Calculated properties

Calculations on manganese nickel germanide (MnNi15Ge4) (space group P4/mmm, no. 123) with r2SCAN yield a calculated bandgap energy of 0.00 eV.

Calculations on indium tin sulfide (In2SnS) (space group I-42d, no. 122) with HSE06 yield a calculated bandgap energy of 0.18 eV.